DFT results

According to HSE06 (partly with r2SCAN force constants) + T-matrix and Boltzmann transport, a Fe dopant on a Si site in 3C-carborundum (F-43m) (neutral, 1e20 defects/cm³) (remark: the same calculation in r2SCAN missed its lab check; from a small supercell, whose images affect the defect strongly) has an avg. phonon-defect scattering rate (ΔIFC only, f = 2 THz) of 0.032 ns⁻¹, an avg. phonon-defect scattering rate (ΔIFC only, f = 3 THz) of 0.17 ns⁻¹, an avg. phonon-defect scattering rate (ΔIFC only, f = 4 THz) of 0.57 ns⁻¹, an avg. phonon-defect scattering rate (ΔIFC only, f = 6 THz) of 2.8 ns⁻¹, an avg. phonon-defect scattering rate (ΔIFC only, f = 8 THz) of 15 ns⁻¹ and an avg. phonon-defect scattering rate (ΔIFC only, f = 12 THz) of 23 ns⁻¹.